According to GGA-PBEsol, a single Mg adatom on the Ti(0001) surface (remark: the program warned about an electronic state) has a nearest-neighbour distance to Ti at the saddle point for the most facile hop of 2.72 Å, a h_TS of the easiest hop (zero at the clean surface's outermost atom) of 2.24 Å and an abs(μ_spin) on the adatom (Hirshfeld, easiest-hop saddle) of 0.00 Bohr magnetons.